DFT results

According to DFT (LDA), HfGeSi2O8 in I-4m2 (remark: doubtful: the cell and its end members may not have kept one structure) has a ΔE_mix vs. I41/amd HfSiO4 and I41/amd GeSiO4 of 48.07 meV per atom.